{"formula": "GaB3N2P2", "case": "sheet", "xc": "N12-SX", "remark": "doubtful", "electron affinity [eV]": 3.07}